With r2SCAN+rVV10, we obtain for the band of the bend of OH bonded to Ga and In (mixed with the Ga-O stretch of OH bonded to Ga and In; the lower in wavenumber of 2 such; one mode per cell) at the reacting site after the step O-MoO2Cl* + H2O → O-MoO2(OH)* + HCl (earlier: MoO2Cl2 binds at O-H and loses Cl as HCl) on a-InGaZnO4 (6.9 OH/nm²) (1.2 nm² cell) (remark: one small patch, and a learned potential made the glass; the product may have lower forms) a portion of the band attributable to the stated motion of 80 %. With r2SCAN+rVV10, we obtain for the band of the wag of CH2 bonded to C and N (mixed with the umbrella of CH3 bonded to C; twist of CH2 bonded to C and N; one mode per cell) at the reacting site after the step O-H* + (O)2Hf(NEtMe)2* → (O)3Hf(NEtMe)* + HNEtMe (earlier: Hf(NEtMe)4 binds at O-H and loses NEtMe as HNEtMe, then the grafted group loses NEtMe as HNEtMe to another O-H) on a-SiO2 (4.1 OH/nm²) (1.5 nm² cell) (remark: one small patch, and a learned potential made the glass; the product may have lower forms) a portion of the band attributable to the stated motion of 44 %.